Calculated properties

elpasolite K2NaScF6 (Fm-3m) by DD-r2SCANH => calculated band gap 13.00 eV
RbPF6 (C2/c) by DFT (PBE) => calculated band gap 7.17 eV
Er2Cl3 (C2/m) by HSE06 hybrid DFT (remark: 4f levels left out) => calculated band gap 1.28 eV
half-Heusler TiNiSn by HSE06 hybrid DFT => calculated band gap 0.60 eV